Computed values

When Ge<sub>29</sub>Si<sub>20</sub>Se<sub>51</sub> glass (at.%) is calculated with a learned potential, the mass density (ρ) is 3.908 g/cm3, the total atom concentration is 35.149 atoms/nm³ and the average number of nearest neighbors per atom is 2.977. We ran r²SCAN+rVV10 on Al<sub>0.5</sub>Si<sub>0.5</sub>O<sub>1.55</sub>N<sub>0.13</sub> glass (remark: a learned potential made the glass) and found that its mass density (ρ) is 2.71 g/cm3. When TiO<sub>2</sub>–Ta<sub>2</sub>O<sub>5</sub> glass (70.1 mol% TiO<sub>2</sub>, 29.9 mol% Ta<sub>2</sub>O<sub>5</sub>) is calculated with r²SCAN with HSE06's shift (remark: a learned potential made the glass), the calculated Tauc-plot optical bandgap is 4.193 eV and the RI at 633 nm is 2.250. We ran r²SCAN+rVV10 on amorphous C42H29Si29 at 2.321 g/cm³ (remark: a learned potential made the glass) and found that its scalar pressure P is -0.5 GPa. When Ge<sub>47</sub>Sb<sub>9</sub>Te<sub>15</sub>Se<sub>29</sub> glass (at.%) is calculated with r²SCAN+rVV10 (remark: a learned potential made the glass; this method failed its lab check; its conductivities tend to be low), the thermal conductivity (Allen-Feldman, 100 K) is 0.170 W/(m·K), the thermal conductivity (Allen-Feldman, 150 K) is 0.180 W/(m·K), the thermal conductivity (Allen-Feldman, 200 K) is 0.185 W/(m·K), the thermal conductivity (Allen-Feldman, 250 K) is 0.187 W/(m·K), the thermal conductivity (Allen-Feldman, 400 K) is 0.189 W/(m·K) and the thermal conductivity (Allen-Feldman, 500 K) is 0.190 W/(m·K). When amorphous B62Si38 oxide is calculated with r2SCAN meta-GGA (remark: a learned potential made the glass), the ε<sub>s</sub> is 3.870. We ran r²SCAN+rVV10 on amorphous Si54Mg29La11K6 oxide (remark: a learned potential made the glass) and found that its mass density (ρ) is 3.11 g/cm3. We ran r²SCAN+rVV10 on ZrO<sub>2</sub>–TiO<sub>2</sub>–HfO<sub>2</sub> glass (55 mol% ZrO<sub>2</sub>, 25 mol% TiO<sub>2</sub>, 20 mol% HfO<sub>2</sub>) (remark: a learned potential made the glass) and found that its isochoric specific heat capacity from harmonic phonons at 500 K is 0.513 J g⁻¹ K⁻¹ and its isochoric specific heat capacity from harmonic phonons at 600 K is 0.531 J g⁻¹ K⁻¹. When Ge<sub>13</sub>As<sub>15</sub>Se<sub>72</sub> glass (at.%) is calculated with r²SCAN+rVV10 (remark: a learned potential made the glass; this method failed its lab check; its conductivities tend to be low), the κ<sub>AF</sub> at 300 K is 0.135 W/(m·K) and the thermal diffusivity at 300 K is 0.105 mm²/s. When an Y-on-Al substitution in O<sub>62.5</sub>Al<sub>25</sub>Si<sub>12.5</sub> glass (mean across sites) is calculated with HSE06 hybrid DFT (remark: this method failed its lab check; a learned potential made the glass; HSE06 spreads holes too much in silica; the carrier often lies away from the defect), the (0/-) CTL above the VBM is 5.65 eV and the (0/-) CTL below the CBM is 0.09 eV. We ran r2SCAN meta-GGA on interstitial F in O<sub>60</sub>La<sub>40</sub> glass (mean across sites) (remark: the same calculation in HSE06 failed its lab check; a learned potential made the glass) and found that its (0/-) CTL above the VBM is 0.15 eV. When Ge<sub>15</sub>As<sub>27</sub>Te<sub>15</sub>Se<sub>43</sub> glass (at.%) is calculated with r²SCAN+rVV10 (remark: a learned potential made the glass; this method failed its lab check; its conductivities tend to be low), the κ<sub>AF</sub> at 300 K is 0.134 W/(m·K) and the thermal diffusivity at 300 K is 0.104 mm²/s. We ran r2SCAN meta-GGA on Si<sub>0.59</sub>Mg<sub>0.27</sub>B<sub>0.14</sub>O<sub>0.6</sub>N<sub>0.71</sub> glass (remark: a learned potential made the glass) and found that its ε<sub>s</sub> is 7.730. When Al<sub>0.55</sub>Si<sub>0.45</sub>O<sub>1.05</sub>N<sub>0.45</sub> glass is calculated with r²SCAN+rVV10 (remark: a learned potential made the glass; this method failed its lab check; its conductivities tend to be low), the thermal conductivity (Allen-Feldman, 600 K) is 1.57 W/(m·K). We ran r²SCAN+rVV10 on amorphous Zn65Ge25Ga10 oxide (remark: a learned potential made the glass) and found that its isochoric specific heat capacity from harmonic phonons at 500 K is 0.580 J g⁻¹ K⁻¹ and its isochoric specific heat capacity from harmonic phonons at 600 K is 0.599 J g⁻¹ K⁻¹. We ran r²SCAN+rVV10 on amorphous Hf70Zr20Al10 oxide (remark: a learned potential made the glass) and found that its mass density (ρ) is 8.25 g/cm3. We ran r²SCAN+rVV10 on C<sub>58</sub>H<sub>12</sub>N<sub>14</sub>Si<sub>16</sub> glass (2.920 g/cc) (remark: a learned potential made the glass; the glass is under strong stress; the alloy has partly unmixed) and found that its isochoric specific heat capacity from harmonic phonons at 500 K is 1.15 J g⁻¹ K⁻¹ and its isochoric specific heat capacity from harmonic phonons at 600 K is 1.29 J g⁻¹ K⁻¹. When Sb<sub>11</sub>Se<sub>82</sub>S<sub>7</sub> glass (at.%) is calculated with r²SCAN+rVV10 (remark: a learned potential made the glass), the isochoric specific heat capacity from harmonic phonons at 100 K is 0.226 J g⁻¹ K⁻¹, the isochoric specific heat capacity from harmonic phonons at 150 K is 0.262 J g⁻¹ K⁻¹, the isochoric specific heat capacity from harmonic phonons at 200 K is 0.281 J g⁻¹ K⁻¹, the isochoric specific heat capacity from harmonic phonons at 250 K is 0.290 J g⁻¹ K⁻¹, the isochoric specific heat capacity from harmonic phonons at 300 K is 0.296 J g⁻¹ K⁻¹ and the isochoric specific heat capacity from harmonic phonons at 400 K is 0.302 J g⁻¹ K⁻¹. When TiO<sub>2</sub>–La<sub>2</sub>O<sub>3</sub> glass (77.3 mol% TiO<sub>2</sub>, 22.7 mol% La<sub>2</sub>O<sub>3</sub>) is calculated with r²SCAN+rVV10 (remark: a learned potential made the glass), the mean Born charge of La is 4.41 e, the mean Born charge of O is -2.53 e and the mean Born charge of Ti is 4.70 e. When amorphous Al53Si31La16 oxide is calculated with r2SCAN meta-GGA (remark: a learned potential made the glass), the formation energy is -3.182 eV atom⁻¹. We ran r²SCAN+rVV10 on Ta<sub>2</sub>O<sub>5</sub>–Al<sub>2</sub>O<sub>3</sub>–ZrO<sub>2</sub> glass (67.3 mol% Ta<sub>2</sub>O<sub>5</sub>, 14.5 mol% Al<sub>2</sub>O<sub>3</sub>, 18.2 mol% ZrO<sub>2</sub>) (remark: a learned potential made the glass; this method failed its lab check; its conductivities tend to be low) and found that its thermal conductivity (Allen-Feldman, 600 K) is 0.828 W/(m·K). We ran r²SCAN+rVV10 on amorphous Ge47S53 (remark: a learned potential made the glass; its conductivities tend to be high) and found that its Cahill-Pohl minimum thermal conductivity at 300 K is 0.46 W/(m·K), its Cahill-Pohl lower limit to the thermal conductivity at high T is 0.48 W/(m·K), its longitudinal acoustic (LA) sound velocity v<sub>LA</sub> is 3.34 km s⁻¹ and its transverse speed of sound is 1.92 km s⁻¹. We ran r²SCAN with HSE06's shift on C<sub>13</sub>H<sub>20</sub>N<sub>18</sub>Si<sub>49</sub> glass (1.963 g/cc) (remark: a learned potential made the glass; this method failed a lab check: refractive index) and found that its RI at 633 nm is 2.536. When amorphous Si81Y19 oxynitride with 77% N is calculated with r²SCAN+rVV10 (remark: a learned potential made the glass), the mass density (ρ) is 3.504 g/cm3, the Young's modulus (Y) is 181.836 GPa, the mean cationic coordination number ⟨CN⟩ is 4.455, the mean bond distance is 1.910 Å and the formation energy is -1.633 eV atom⁻¹.